DFT results

Q: What does ωB97X-D3(BJ) give for the reactant complex of the gas-phase ligand exchange NbF5 + SiCl(CH3)3 → NbClF4 + SiF(CH3)3 (singlet)?
A: The Nb-F bond length (bond that breaks during the reaction) is 1.88 angstrom, the Mayer bond order of the reaction's scissile Nb–F bond is 0.87, the Si-Cl bond length (bond that breaks during the reaction) is 2.14 angstrom, the Mayer bond order of the reaction's scissile Si–Cl bond is 0.84, the d(Nb–Cl) for the bond formed by the reaction is 2.72 angstrom and the Mayer bond order of the Nb–Cl bond formed in the reaction is 0.39.